Simulation summary

Calculations on KScHf2O6 (Amm2) with r²SCAN (remark: doubtful) yield a mean electron effective mass of 2.27 m_e. Calculations on Zn3Se2 (P4mm) with PBEsol yield a calculated smallest direct gap of 1.499 eV. With HSE06@PBE, we obtain for tin carbide (SnC) (P63mc) a calculated band gap of 1.6 eV. With GFN1-xTB (tight binding), we obtain for GaB3N2P2 (Pmm2) (remark: doubtful: it relaxed to a cell whose proportions differ from the given one's by over 8%; without LO-TO splitting) a highest zone-center phonon frequency of 1325 cm-1. Calculations on GeSi3O8 (Cmmm) with PBEsol yield a mean electron effective mass of 0.42 m_e. Calculations on Ru2Ni5Ge2Si2 (P3m1) with WC yield a density of states within about 0.4 eV of the Fermi level of 0.623 states/eV per atom. With LDA, we obtain for Ge4S5Se3 (P3m1) (+2.4% shear strain between [1-100] and [0001]) a calculated band gap of 0.0 eV. Calculations on CaSrTa2O6 (P4/mmm) with r²SCAN yield a density of 7.529 g/cm³, a mean distance to the nearest neighbour of 2.166 Å, a lattice constant a of 4.012 Å, a lattice constant c of 8.023 Å and a mean distance from the Ca site to its 12 nearest neighbours of 2.823 Å.